Formula  System  Theory  Average bond length for the stretching mode [Å]
α-quartz SiO2(0001) with 9.7 geminal silanols per nm²  band of the Si-O stretch of OH bonded to Si (2 modes per cell) at the reacting site before the step O-H* + HfCl4 → O-HfCl3* + HCl, 1.4 nm² surface cell  PBEsol  1.626